Computed values

| Formula | Symmetry | System | Functional | Remark | Surface energy [J/m²] |
|---|---|---|---|---|---|
| Pd₃Te | I4̄, No. 82 | (110)-oriented surface, film thickness 14.4 Å | r2SCAN+SOC | - | 0.60 |
| VNbTi | P4/nmm, No. 129 | (110)-oriented surface, film thickness 4.5 Å | r2SCAN+rVV10 | - | 2.38 |
| NbCa₂N₃ | C2/c, No. 15 | (001)-oriented surface, film thickness 10.5 Å | hybrid DFT (HSE06) | - | 1.37 |
| Au₄Rh | I4/m, No. 87 | (110)-oriented surface, film thickness 13.5 Å | hybrid DFT (HSE06) | doubtful: it includes the strain energy of another functional's geometry | 1.21 |
| NbTa₂ | P3̄m1, No. 164 | (101̄0)-oriented surface, film thickness 8.0 Å | PET-MAD-S 1.6 (machine-learned potential) | - | 2.89 |
| Cu₅Ag | Cmmm, No. 65 | (010)-oriented surface, film thickness 5.5 Å | r2SCAN+SOC | doubtful: it includes the strain energy of another functional's geometry | 1.83 |
| Al₅PdCo₄ | P4/mmm, No. 123 | (110)-oriented surface, film thickness 7.9 Å | MACE-MPA-0 (machine-learned potential) | - | 1.83 |
| Al₈Cu₂Co | C2/m, No. 12 | (001)-oriented surface, film thickness 5.0 Å | SevenNet-l3i5 (machine-learned potential) | - | 1.06 |
| CuMg₂Ca₂ | R3̄m, No. 166 | (112̄0)-oriented surface, film thickness 7.8 Å | DFT-PBEsol | - | 0.71 |
| Rh₂IrTa₃ | P4/mmm, No. 123 | (101)-oriented surface, film thickness 8.3 Å | hybrid DFT (HSE06) | doubtful: it includes the strain energy of another functional's geometry | 2.98 |
| Cu₄Ag | I4/mmm, No. 139 | (110)-oriented surface, film thickness 7.5 Å | hybrid DFT (HSE06) | doubtful: it includes the strain energy of another functional's geometry | 1.18 |
| CsO₃ | P2₁/c, No. 14 | (001)-oriented surface, film thickness 7.7 Å | DFT (r2SCAN) | doubtful: it includes the strain energy of another functional's geometry | 0.12 |
| Ta₄N₅ | I4/m, No. 87 | (100)-oriented surface, film thickness 13.6 Å | DFT-PBEsol | - | 2.38 |
| NiZrGe | Pnma, No. 62 | (001)-oriented surface, film thickness 10.9 Å | DFT (LDA) | doubtful: it includes the strain energy of another functional's geometry | 2.67 |
| Rh₂MgSi | Fm3̄m, No. 225 | (110)-oriented surface, film thickness 10.5 Å | r2SCAN+D3(BJ) | - | 1.90 |
| Al₄P₃As | P3m1, No. 156 | (112̄0)-oriented surface, film thickness 5.8 Å | PET-OMat-S+D3(BJ) (machine-learned potential) | - | 1.04 |